AgAl2O(BO3)2 (C2) by DFT (r2SCAN) -> theoretical smallest valence-to-conduction band separation at the same k-point 0.62 eV